Computed values

Q: What does G0W0 from r2SCAN (with r2SCAN's spin-orbit coupling added) give for orthorhombic Ti3Sn7O20 (space group #65)?
A: The calculated Eg^dir (G0W0+SOC) is 4.16 eV and the calculated offset of the smallest direct gap above the band gap in G0W0 with SOC is 0.00 eV.

Q: What does G0W0 from r2SCAN give for orthorhombic Mg7SiN6 (space group #72)?
A: The calculated Eg^dir (G0W0+SOC) is 3.55 eV and the calculated offset of the smallest direct gap above the band gap in G0W0 with SOC is 0.20 eV.

Task: estimate the G0W0 from r2SCAN (with r2SCAN's spin-orbit coupling added) result for orthorhombic AgMg2GaS4 (space group #31).
Answer: calculated Eg^dir (G0W0+SOC) 3.91 eV and calculated offset of the smallest direct gap above the band gap in G0W0 with SOC 0.00 eV

Q: What does G0W0 from r2SCAN (with r2SCAN's spin-orbit coupling added) give for Mg4TeSe3 (space group R3m)?
A: The calculated Eg^dir (G0W0+SOC) is 3.12 eV and the calculated offset of the smallest direct gap above the band gap in G0W0 with SOC is 0.00 eV.

Q: What does G0W0 from r2SCAN (with r2SCAN's spin-orbit coupling added) give for tetragonal Zn3BeO4 (space group #121)?
A: The calculated Eg^dir (G0W0+SOC) is 3.98 eV and the calculated offset of the smallest direct gap above the band gap in G0W0 with SOC is 0.00 eV.

Task: estimate the G0W0 from r2SCAN (with r2SCAN's spin-orbit coupling added) result for rhombohedral Ca3SnN3 (space group #148).
Answer: calculated Eg^dir (G0W0+SOC) 2.34 eV and calculated offset of the smallest direct gap above the band gap in G0W0 with SOC 0.37 eV

Task: estimate the G0W0 from r2SCAN (with r2SCAN's spin-orbit coupling added) result for tetragonal Ba3Hf2O7 (space group #139).
Answer: calculated Eg^dir (G0W0+SOC) 5.72 eV and calculated offset of the smallest direct gap above the band gap in G0W0 with SOC 0.05 eV

Task: estimate the G0W0 from r2SCAN (with r2SCAN's spin-orbit coupling added) result for monoclinic La2S3 (space group #11).
Answer: calculated Eg^dir (G0W0+SOC) 2.48 eV and calculated offset of the smallest direct gap above the band gap in G0W0 with SOC 0.00 eV

Q: What does G0W0 from r2SCAN (with r2SCAN's spin-orbit coupling added) give for orthorhombic Ba2ZnS3 (space group #62)?
A: The calculated Eg^dir (G0W0+SOC) is 3.60 eV.

Task: estimate the G0W0 from r2SCAN (with r2SCAN's spin-orbit coupling added) result for ZrCuSiAs-type LaZnAsO (space group P4/nmm).
Answer: calculated Eg^dir (G0W0+SOC) 1.52 eV and calculated offset of the smallest direct gap above the band gap in G0W0 with SOC 0.00 eV

Q: What does G0W0 from r2SCAN (with r2SCAN's spin-orbit coupling added) give for trigonal Sn2Sb2Te5 (space group #164)?
A: The calculated Eg^dir (G0W0+SOC) is 0.44 eV and the calculated offset of the smallest direct gap above the band gap in G0W0 with SOC is 0.03 eV.

Task: estimate the G0W0 from r2SCAN result for NaSH (space group P21/m).
Answer: calculated Eg^dir (G0W0+SOC) 5.81 eV and calculated offset of the smallest direct gap above the band gap in G0W0 with SOC 0.00 eV